Ag7AuAlGeSb (Cm) was studied in GGA-PBEsol, where its longitudinal sound velocity vl (polycrystalline) equals 3.695 km s⁻¹, its speed of sound (shear waves, polycrystal) equals 1.510 km s⁻¹ and its Debye temperature ΘD from the average sound velocity equals 196.6 K. cubic IrCr4Mo (F-43m) was studied in r²SCAN, where its near-Fermi-level density of states (DOS, window half-width ≈ 0.4 eV) equals 0.930 states/eV per atom. Nb substituting for Sc in tetragonal In5RhSc (P4/mmm) (1-in-4 replacement) was studied in HSE, where its near-Fermi-level density of states (DOS, window half-width ≈ 0.4 eV) equals 0.302 states/eV per atom. Within HSE12s, the orthorhombic Li3ClI2 (100) surface (Imm2) (8.6 Å thick) is found to have a calculated band gap Eg of 5.5 eV. Ta substituting for Ti (next to 6 V) in trigonal V7Ti5 (P-3m1) (1-in-15 replacement) was studied in SG4 (remark: doubtful: it includes the strain energy of another functional's geometry), where its ΔE_sub equals -0.3 eV. Within r²SCAN, Sn substituting for Al in trigonal Al2Mg2Se5 (P-3m1) (1-in-8 replacement) (remark: doubtful: the moment doesn't fit the electron count, so bands are partly filled on this k-mesh) is found to have a calculated gap between the highest occupied and lowest unoccupied levels of 0.000 eV. Pt substituting for Cu in tetragonal CuNi3La2As4 (P-4m2) (1-in-4 replacement) was studied in optB88-vdW, where its near-Fermi-level density of states (DOS, window half-width ≈ 0.4 eV) equals 0.399 states/eV per atom. tetragonal V2Ag3LiK2O8 (P-4) was studied in PBEsol+U (remark: doubtful: it includes the strain energy of another functional's geometry), where its energy of mixing ΔE_mix (reference states: KAg2VO4 and KLi2VO4, both in space group I-42m) equals -0.440 meV atom⁻¹. the trigonal Ir2HfSc2 (11-20) surface (P-3m1) (4.5 Å thick) was studied in r²SCAN, where its workfunction equals 3.5 eV. Within MS-PBEl, hexagonal RhTiP (P-62m) is found to have a near-Fermi-level density of states (DOS, window half-width ≈ 0.2 eV) of 0.488 states/eV per atom. Within HSE, the rhombohedral RuLiO3 (11-20) surface (R-3c) (10.1 Å thick) (remark: doubtful: it includes the strain energy of another functional's geometry) is found to have a surface formation energy of 0.5 J/m². cubic InFe7N2 (Fm-3m) was studied in BEEF-vdW, where its near-Fermi-level density of states (DOS, window half-width ≈ 0.4 eV) equals 1.028 states/eV per atom, its spin polarization P close to the Fermi level equals -62.94 % and its maximum atom-resolved spin moment equals 3.002 Bohr magnetons.